First-principles data

1. Au1 Hf2 N1 [P6₃/mmc, hexagonal], indium atom occupying a gold lattice site (In_Au), 1 in 8: r2SCAN meta-GGA unit-cell parameter a 3.251 Å, c 13.96 Å, ⟨dNN⟩ (dopant site, 12-fold coordination) 3.122 Å, relative change in volume per atom 0.787 %
2. S2 Se2 Sn1 W1 [P6̄m2, hexagonal]: r2SCAN+D3(BJ) unit-cell parameter a 3.417 Å, c 12.79 Å
3. Al6C3N2 [R-3m], S substituting for C (6-fold site), 1 in 12: r2SCAN meta-GGA unit-cell parameter a 3.292 Å, c 40.63 Å, ⟨dNN⟩ (dopant site, 6-fold coordination) 2.492 Å, relative change in volume per atom 3.143 %
4. C1 N1 Nb1 Zr1 [P3m1, trigonal], oxygen atom occupying a nitrogen lattice site (O_N), 25% O: r2SCAN meta-GGA unit-cell parameter a 3.128 Å, c 5.521 Å, ⟨dNN⟩ (dopant site, 6-fold coordination) 2.331 Å, relative change in volume per atom 0.229 %